Calculated properties

At the DFT (r2SCAN) level, a neutral vacant Pt site in Ba2Pt6BSb [R-3m, rhombohedral] (30-site supercell, all Δμ = 0 relative to the elemental phases) shows a formation energy of 0.67 eV.
At the hybrid DFT (HSE06) level, a neutral Ga vacancy (site 1 of 2) in HgGa2S2Se2 [P1] (35-atom cell, from the pure elements) shows a formation energy of 4.80 eV.